First-principles data

Calculations on tetragonal Zr$_{2}$Al (I4/mcm) ((001) plane strained biaxially by -0.8%) with PET-OMat-S (machine-learned potential) yield a strain energy per atom of 0.927 meV/atom and an average in-plane stress (tensile positive) of -0.864 GPa. With SevenNet-0 (machine-learned potential), we obtain for orthorhombic CsFeS$_{2}$ (Immm) ((001) plane strained biaxially by +1.5%) a strain energy per atom of 1.390 meV/atom and an average in-plane stress (tensile positive) of 0.478 GPa. Calculations on orthorhombic Ti$_{5}$Mo$_{2}$C$_{3}$N$_{4}$ (Imm2) ((100) plane strained biaxially by -1.5%) with PET-OMAD-S (machine-learned potential) yield a strain energy per atom of 7.714 meV/atom and an average in-plane stress (tensile positive) of -8.706 GPa. Calculations on Mg2OsH6 (Fm-3m) (+1.5% biaxial strain in the (111) plane) with PET-OMat-S (machine-learned potential) yield a strain energy per atom of 1.767 meV/atom and an average in-plane stress (tensile positive) of 2.249 GPa. With rev-vdW-DF2, we obtain for an isolated sheet of GeSb$_{2}$Se$_{4}$ (in-plane strain: +1.2%, biaxial) a strain energy per atom of 1.813 meV/atom and a mean in-plane stress (σ$_{xx}$ + σ$_{yy}$)/2 (negative in compression) of 1.195 N/m. With DFT-PBE, we obtain for rhombohedral Zr$_{2}$Fe$_{2}$AsI (R3m) (+1.2% [1-100]/[0001] shear strain) a strain energy per atom of 0.631 meV/atom and a shearing stress of 0.950 GPa. With DFT-PBE, we obtain for rhombohedral KPd$_{2}$O$_{3}$ (R-3m) (under biaxial strain of +1% in the (0001) plane, other dimensions fixed) a strain energy per atom of 1.680 meV/atom and an average in-plane stress (tensile positive) of 1.676 GPa. With r2SCAN+rVV10, we obtain for rhombohedral Mg$_{3}$GaAlO$_{6}$ (R3m) ([0001] axis strained uniaxially by +1%) a strain energy per atom of 0.764 meV/atom and a stress along the uniaxial loading direction (positive for tension) of 2.261 GPa. With PET-OMAD-S (machine-learned potential), we obtain for AlGeSiO6 (P2) (-0.8% biaxial strain in the (001) plane) a strain energy per atom of 0.509 meV/atom and an average in-plane stress (tensile positive) of -0.663 GPa. With PBEsol+D3(BJ), we obtain for orthorhombic Na$_{2}$MgSe$_{2}$ (Ibam) ([001] axis strained uniaxially by +2.4%) a strain energy per atom of 1.437 meV/atom and a stress along the uniaxial loading direction (positive for tension) of 0.851 GPa. With PET-MAD-S 1.6+D3(BJ) (machine-learned potential), we obtain for monoclinic TiBr$_{4}$ (C2/c) (under biaxial strain of +2.4% in the (001) plane, other dimensions fixed) a strain energy per atom of 2.347 meV/atom and an average in-plane stress (tensile positive) of 0.477 GPa. With MACE-MPA-0 (machine-learned potential), we obtain for rhombohedral In$_{6}$PAs$_{4}$Sb (R3) (+1% strain along [1-100], no Poisson relaxation) a strain energy per atom of 0.732 meV/atom and a stress along the uniaxial loading direction (positive for tension) of 0.775 GPa. Calculations on trigonal W$_{4}$Se$_{7}$Te (P3m1) ((0001) plane strained biaxially by -3.6%) with PBE+D3(BJ) yield a strain energy per atom of 40.20 meV/atom and an average in-plane stress (tensile positive) of -9.386 GPa. Calculations on trigonal HfTiTaN$_{3}$ (P-3m1) (under biaxial strain of +1.5% in the (0001) plane, other dimensions fixed) with CHGNet 0.3.0 (machine-learned potential) yield a strain energy per atom of 6.835 meV/atom and an average in-plane stress (tensile positive) of 7.058 GPa. With BLYP, we obtain for orthorhombic MgInAlO$_{4}$ (Imma) ([001] axis strained uniaxially by +1%) a strain energy per atom of 0.499 meV/atom and a stress along the uniaxial loading direction (positive for tension) of 1.346 GPa. Calculations on HoCoCd2Ga3 (P-4m2) (-3% biaxial strain in the (001) plane) with MACE-MPA-0 (machine-learned potential) yield a strain energy per atom of 14.44 meV/atom and an average in-plane stress (tensile positive) of -4.161 GPa. Calculations on tetragonal HfAgGa$_{2}$ (P4/mmm) ((001) plane strained biaxially by +3%) with SevenNet-0 (machine-learned potential) yield a strain energy per atom of 8.314 meV/atom and an average in-plane stress (tensile positive) of 2.328 GPa. With PET-OMAD-S (machine-learned potential), we obtain for monoclinic Ba$_{2}$LaNbO$_{6}$ (C2/m) ((001) plane strained biaxially by -1%) a strain energy per atom of 1.219 meV/atom and an average in-plane stress (tensile positive) of -1.231 GPa. Calculations on hexagonal Y$_{5}$Si$_{3}$C (P6$_{3}$/mcm) ([1-100] axis strained uniaxially by +2.4%) with MACE-MPA-0 (machine-learned potential) yield a strain energy per atom of 4.046 meV/atom and a stress along the uniaxial loading direction (positive for tension) of 2.436 GPa. Calculations on Pb4S3Se (Cmmm) (-1.5% biaxial strain in the (001) plane) with DFT-HSE06 (remark: doubtful: it includes the strain energy of another functional's geometry) yield a strain energy per atom of 0.100 meV/atom. With RPBE, we obtain for 2H-Ge ([11-20] axis strained uniaxially by +1%) a strain energy per atom of 0.800 meV/atom and a stress along the uniaxial loading direction (positive for tension) of 0.966 GPa. With PET-OMat-S (machine-learned potential), we obtain for corundum-type V2O3 (R-3c) (+1% uniaxial strain along [1-100]) a strain energy per atom of 0.619 meV/atom and a stress along the uniaxial loading direction (positive for tension) of 1.800 GPa. Calculations on tetragonal LiCaMg$_{2}$ (P4/mmm) ((001) plane strained biaxially by +3.6%) with MACE-MPA-0 (machine-learned potential) yield a strain energy per atom of 5.078 meV/atom and an average in-plane stress (tensile positive) of 0.851 GPa. Calculations on rhombohedral Ga$_{3}$Al$_{2}$Sb$_{3}$Bi$_{2}$ (R3m) ((0001) plane strained biaxially by +2%) with DFT-PBEsol yield a strain energy per atom of 7.201 meV/atom and an average in-plane stress (tensile positive) of 1.910 GPa.